At the LAK level, CoPt2Ni [P2/m] (+1.2% biaxial strain in the (001) plane) shows a net magnetic moment μ of 0.86 Bohr magnetons per atom. At the PBEsol level, SrPbF6 [Fm-3m] shows an electron effective mass m* of 0.91 mₑ.